{"compound": "MnSc4S7", "space_group": "Cm, no. 8", "method": "DFT-LDA", "TDDFT reflectance at 58.4 nm [%]": 13.0, "TDDFT reflectance at 30.4 nm [%]": 0.98, "TD-DFT optical penetration depth δp at λ = 58.4 nm [nm]": 16.2, "TD-DFT optical penetration depth δp at λ = 30.4 nm [nm]": 14.8}